First-principles data

| Compound | System | Theory | Remark | Switching energy barrier [meV per 4-atom cell] |
|---|---|---|---|---|
| SnS-type Janus monolayer Sn2SSe having Sn–S atoms on the top face and Sn–Se atoms on the bottom face | fixed-lattice uniform reversal | r²SCAN+rVV10 | not checked against measurements | 117.92 |
| 2D SiSe (monolayer, SnS prototype) | fixed-lattice uniform reversal | HSE06 on r²SCAN+rVV10 geometries | not checked against measurements; not at this method's own saddle | 773.84 |
| SnS-type Janus monolayer Ge2SSe having Ge–S atoms on the top face and Ge–Se atoms on the bottom face | fixed-lattice uniform reversal | r²SCAN | not checked against measurements; the gap closes away from the polar form, so it's sensitive to the k-mesh | 689.68 |